Simulation summary

Q: What does r2SCAN give for the (10-10) surface of Pt2Pd7 [P-62m] (13.1 Å film)?
A: The E_surf is 1.6 J m⁻².

Q: What does LDA give for Br substituting for Te (site 3 of 3) in GeBi4STe6 [P-3m1] (1 in 18)?
A: The substitution energy E_sub is -0.5 eV.

Q: What does HSE06 give for a (100) slab of NaMg2AlSe4 [I-42m] (slab thickness = 6.3 Å)?
A: The calculated lowest direct bandgap is 2.472 eV.

Task: estimate the HSE06 result for HfZrNbN2 [R3m].
Answer: stiffness matrix element C33 432.2 GPa, stiffness matrix element C44 142.5 GPa and VRH Poisson's ratio 0.265